DFT results

formula	space group	method	formation energy per atom [eV per atom]
Mn2RuC6N6	P-31m	MACE-MPA-0 (machine-learned potential)	0.06